Calculated properties

At the BEEF-vdW on rev-vdW-DF2 geometries level, an ordered monolayer of the amine C4H11N (R-NH2 → RNH2*, R = butyl) on bare Cu(110) (remark: not checked against measurements; a thicker slab binds a little more weakly; a small difference, which magnifies errors) shows a grafting energy per additional molecule between grafting densities of 3.72 and 4.46 nm⁻² (negative = favourable) of -0.6 eV and a grafting energy per additional molecule between grafting densities of 4.46 and 5.58 nm⁻² (negative = favourable) of -0.4 eV.
At the BEEF-vdW on rev-vdW-DF2 geometries level, an ordered monolayer of the amine C10H6F17N (R-NH2 → RNH2*, R = 1H,1H,2H,2H-perfluorodecyl) on bare monoclinic ZrO2(-111) substrate (remark: not checked against measurements; a small difference, which magnifies errors) shows a grafting energy per additional molecule between grafting densities of 2.25 and 3.38 nm⁻² (negative = favourable) of -1.2 eV.
According to r2SCAN+rVV10 on rev-vdW-DF2 geometries, an ordered monolayer of the carboxylic acid C7HF5O2 (R-COOH → RCOO* + ½ H2, R = pentafluorophenyl) on clean nickel (111) surface (remark: not checked against measurements; a small difference, which magnifies errors) has a grafting energy per additional molecule between grafting densities of 2.75 and 3.21 nm⁻² (negative = favourable) of -2.9 eV and a grafting energy per additional molecule between grafting densities of 3.21 and 3.85 nm⁻² (negative = favourable) of -2.1 eV.
At the r2SCAN+rVV10 on rev-vdW-DF2 geometries level, an ordered monolayer of the carboxylic acid C5H10O2 (R-COOH → RCOO* + H*, R = butyl, H* on a surface anion) on bare rutile TiO2(110) (remark: not checked against measurements; sensitive to the slab's thickness; a small difference, which magnifies errors; at one density or more, not every molecule is bonded to the surface; at one density or more, protons moved, so the layer isn't quite the equation's product) shows a grafting energy per additional molecule between grafting densities of 3.49 and 5.23 nm⁻² (negative = favourable) of -1.0 eV.
At the r2SCAN+rVV10 on rev-vdW-DF2 geometries level, an ordered monolayer of the phosphonic acid C12H11O3P (R-PO(OH)2 → RPO3H* + H*, R = biphenyl-4-yl, H* on a surface anion) on bare AlN(10-10) (remark: not checked against measurements; a small difference, which magnifies errors; at one density or more, protons moved, so the layer isn't quite the equation's product) shows a grafting energy per additional molecule between grafting densities of 2.59 and 3.24 nm⁻² (negative = favourable) of -8.5 eV.
At the r2SCAN+rVV10 on rev-vdW-DF2 geometries level, an ordered monolayer of the alcohol C4H10O (R-OH → RO* + ½ H2, R = butyl) on bare Al(111) (remark: not checked against measurements; a thicker slab binds a little more weakly; a small difference, which magnifies errors) shows a grafting energy per additional molecule between grafting densities of 3.63 and 4.15 nm⁻² (negative = favourable) of -0.8 eV and a grafting energy per additional molecule between grafting densities of 4.15 and 4.84 nm⁻² (negative = favourable) of -0.6 eV.
According to r2SCAN+rVV10 on rev-vdW-DF2 geometries, an ordered monolayer of the amine C12H27N (R-NH2 → RNH2*, R = dodecyl) on clean rutile SnO2(110) slab (remark: not checked against measurements; sensitive to the slab's thickness; a small difference, which magnifies errors) has a grafting energy per additional molecule between grafting densities of 2.33 and 3.11 nm⁻² (negative = favourable) of -2.2 eV.
At the rev-vdW-DF2 level, an ordered monolayer of the thiol C6H6S (R-SH → RS* + ½ H2, R = phenyl) on clean molybdenum (110) surface (remark: not checked against measurements; a small difference, which magnifies errors; at one density or more, a ring has leant over, and binds through its carbons) shows a grafting energy per additional molecule between grafting densities of 3.58 and 4.09 nm⁻² (negative = favourable) of -2.7 eV and a grafting energy per additional molecule between grafting densities of 4.09 and 4.77 nm⁻² (negative = favourable) of -2.6 eV.
According to optB88-vdW on rev-vdW-DF2 geometries, an ordered monolayer of the amine C6H7N (R-NH2 → RNH2*, R = phenyl) on bare wurtzite ZnO(10-10) (remark: not checked against measurements; a small difference, which magnifies errors) has a grafting energy per additional molecule between grafting densities of 2.39 and 2.98 nm⁻² (negative = favourable) of -1.7 eV and a grafting energy per additional molecule between grafting densities of 2.98 and 3.98 nm⁻² (negative = favourable) of -1.5 eV.